Task: estimate the r2SCAN+rVV10 result for La4IrPtSe2 (lanthanum iridium platinum selenide) [P2/m].
Answer: mean Bader charge (La) 1.58 e, mean Bader charge (Ir) -1.88 e, mean Bader charge (Pt) -1.71 e and mean Bader charge (Se) -1.36 e

Task: estimate the r²SCAN result for Mg2Pd3Si (magnesium palladium silicide) [Cmmm].
Answer: mean Bader charge (Mg) 1.59 e, mean Bader charge (Pd) -1.22 e and mean Bader charge (Si) 0.47 e

Q: What does r2SCAN+U give for olivine-type FeLiAsO4?
A: The mean Bader charge (Li) is 0.91 e, the mean Bader charge (Fe) is 1.52 e, the mean Bader charge (As) is 2.77 e and the mean Bader charge (O) is -1.30 e.

Q: What does r²SCAN give for IrPt4 intermetallic [R-3m]?
A: The mean Bader charge (Ir) is 0.11 e and the mean Bader charge (Pt) is -0.03 e.

Task: estimate the r²SCAN result for La3NiIr2Zn3 intermetallic [P-62m].
Answer: mean Bader charge (La) 1.40 e, mean Bader charge (Ni) -0.76 e, mean Bader charge (Ir) -1.56 e and mean Bader charge (Zn) -0.10 e

Task: estimate the r2SCAN+U result for CuNa4PoO6 [C2/c].
Answer: mean Bader charge (Na) 0.87 e, mean Bader charge (Cu) 1.14 e, mean Bader charge (Po) 2.89 e and mean Bader charge (O) -1.25 e

Q: What does r²SCAN give for Q-phase NbNaO3?
A: The mean Bader charge (Na) is 0.89 e, the mean Bader charge (Nb) is 2.87 e and the mean Bader charge (O) is -1.26 e.

Q: What does r²SCAN give for CaYPd4 intermetallic [F-43m]?
A: The mean Bader charge (Ca) is 1.34 e, the mean Bader charge (Y) is 1.69 e and the mean Bader charge (Pd) is -0.76 e.

Task: estimate the r²SCAN result for SnY6Se2S3 [C2/m].
Answer: mean Bader charge (Y) 1.71 e, mean Bader charge (Sn) -1.94 e, mean Bader charge (Se) -1.55 e and mean Bader charge (S) -1.75 e

Task: estimate the r2SCAN+rVV10 result for AgCN4H4 [P-1].
Answer: mean Bader charge (Ag) 0.61 e, mean Bader charge (C) 0.34 e, mean Bader charge (N) -0.46 e and mean Bader charge (H) 0.23 e

Task: estimate the r2SCAN+rVV10 result for Cs2BiInBr6 (cesium bismuth indium bromide) [P21/c].
Answer: mean Bader charge (Cs) 0.87 e, mean Bader charge (Bi) 1.46 e, mean Bader charge (In) 0.79 e and mean Bader charge (Br) -0.66 e

Task: estimate the r²SCAN result for Li6RuH8 (lithium ruthenium hydride) [Fm-3m].
Answer: mean Bader charge (Li) 0.88 e, mean Bader charge (Ru) 0.06 e and mean Bader charge (H) -0.66 e

Q: What does r2SCAN+rVV10 give for Pb3Cu2I8 (lead copper iodide) [C2/m]?
A: The mean Bader charge (Pb) is 0.98 e, the mean Bader charge (Cu) is 0.36 e and the mean Bader charge (I) is -0.46 e.

Task: estimate the r²SCAN result for MgZn4Ga intermetallic [F-43m].
Answer: mean Bader charge (Mg) 1.56 e, mean Bader charge (Zn) -0.33 e and mean Bader charge (Ga) -0.24 e

Q: What does r²SCAN give for Ba3Ga3N5 (barium gallium nitride) [P-1]?
A: The mean Bader charge (Ba) is 1.39 e, the mean Bader charge (Ga) is 1.48 e and the mean Bader charge (N) is -1.73 e.

Task: estimate the r²SCAN result for Ti4In3 intermetallic [P6/mmm].
Answer: mean Bader charge (Ti) 0.68 e and mean Bader charge (In) -0.91 e